Calculated properties

Q: What does r2SCAN+rVV10 with HSE06 band edges give for a tetragonal zirconium silicon selenide (001)/cubic lead sulfide (100) Schottky contact (remark: this method failed a lab check: a barrier's change between two metals on one substrate)?
A: The ΦBn is 0.41 eV and the ΦBp is -0.11 eV.

Task: estimate the r2SCAN+rVV10 with HSE06 band edges result for a cubic ErMg(110)/monoclinic bismuth diselenide (100) Schottky contact (remark: this method failed a lab check: a barrier's change between two metals on one substrate; 4f levels left out).
Answer: ΦBn 0.70 eV and ΦBp 0.01 eV

Q: What does r2SCAN with HSE06 band edges give for bismuth deposited on AlGaSb2(110) (remark: this method failed a lab check: a barrier's change between two contacts on one III–V crystal; this method failed a lab check: a barrier's change between two nitrides or other such compounds on Si or Ge)?
A: The ΦBn is 0.58 eV and the ΦBp is 0.27 eV.

Q: What does r2SCAN with hybrid band edges give for a-Nb2O5 on top of molybdenum diselenide monolayer (remark: a learned potential made the glass; this method failed its lab check)?
A: The conduction-band edge of Nb2O5 above that of MoSe2 is -0.272 eV.